First-principles data

Formula  Case  Method  Remark  Shortest bond length Ti-Ti [Å]  Longest bond length Ti-Ti [Å]  Bond length Ti-Cl (to the adsorbate) [Å]
uncovered (0001) face of titanium  surface Ti atom (bonded to 9 Ti, and to Cl of the adsorbate; level with the adsorbate-free surface's top heavy atom; one of 5 alike) beside the adsorbed product of the step WCl5 → WCl4* + Cl*, adsorbate coverage of 0.84 per nm²  r2SCAN+rVV10  the product may have lower forms  2.75  3.08  2.45